Computed values

Compound & Space group & Case & Theory & Remark & Surface energy γ [J/m2] \\
\hline
(010) orthorhombic ordered W$_{0.75}$Mo$_{0.25}$ surface & Cmmm & 6.7 Å slab & DFT-LDA & doubtful: it includes the strain energy of another functional's geometry & 3.64 \\
LaRu2P2 & I4/mmm & (101) surface, 3.8 Å film & PBE+rVV10L & doubtful: it includes the strain energy of another functional's geometry & 1.80 \\
(100) orthorhombic ordered AlP$_{0.5}$As$_{0.5}$ surface & Pmn2$_{1}$ & 5.9 Å slab & rSCAN & doubtful: it includes the strain energy of another functional's geometry & 0.99 \\
(110) zinc-blende mercury selenide surface & - & 8.7 Å slab & DFT-LDA & doubtful: it includes the strain energy of another functional's geometry & 0.30 \\